Calculated properties

Task: estimate the rev-vdW-DF2//r2SCAN+rVV10 result for trimethylindium adsorbed on a full inhibitor layer of (dimethylamino)trimethylsilane (bound by SiMe3(NMe2) + H* → SiC3H9* + C2H7N; 2.8 per nm²), less one molecule per cell, on amorphous SiO$_2$ with 4.1 OH per 100 Å² of surface (surface cell area 1.45 nm²) (remark: not checked against measurements; one patch of a glass that a learned potential made; the slab has a lower form).
Answer: molecular adsorption energy (negative if bound) -0.54 eV